We ran v2-sregTM on tetragonal CuFe2Zr3 in P4/mmm, #123 (remark: doubtful: the average over energy may be far from the value at the Fermi level itself, and can even change the other way) and found that its mean density of states in a window of roughly ±0.4 eV centred on E_F is 0.734 states/eV per atom.
When neutral antisite Mg on the Ag sublattice (Mg_Ag) in trigonal ZnAg2Y3Mg3 in P31m, #157 (27-atom cell, from the pure elements) is calculated with PBEsol, the energy of formation is 1.00 eV.
When monoclinic PtPdTi10 in C2/m, #12 is calculated with EAM (force field) (remark: doubtful: the cell and its end members may not have kept one structure), the ΔE_mix vs. Cmmm Ti5Pd and Cmmm Ti5Pt is 2.226 meV per atom.
We ran PBEsol on tetragonal Pt9CoFe2 in P4/mmm, #123 (remark: not the ground state) and found that its mean density of states in a window of roughly ±0.4 eV centred on E_F is 1.150 states/eV per atom, its spin polarization ratio near the Fermi energy is -39.09 % and its highest spin moment of any atom is 3.228 μ_B.
When rhombohedral Bi2Ag3K2Fr in R-3m, #166 is calculated with PBEsol, the elastic constant C44 is 14.98 GPa, the frequency of the highest optical mode at Γ in the computed cell is 177.8 cm-1, the Poisson's ratio (Voigt–Reuss–Hill average) is 0.259, the longitudinal wave speed c_L in a polycrystal is 2.300 km/s, the polycrystalline transverse sound velocity is 1.312 km/s and the Debye temperature Θ_D from the average sound velocity is 135.4 K.
When triclinic Al3Ga2AsSb4 in P1, #1 is calculated with r2SCAN, the cell parameter a is 4.290 Å, the b-axis lattice constant is 6.055 Å and the c is 11.35 Å.
We ran SCAN+rVV10 on a Nb substitutional on Ti (Nb_Ti) in tetragonal TiZrHf2O8 in P-42m, #111 (1 in 4) and found that its net spin magnetisation per cell is 1 μ_B and its highest spin moment of any atom is 0.760 μ_B.
We ran optB88-vdW on trigonal Al3Ag2 in P-3m1, #164 and found that its mean density of states in a window of roughly ±0.4 eV centred on E_F is 0.329 states/eV per atom.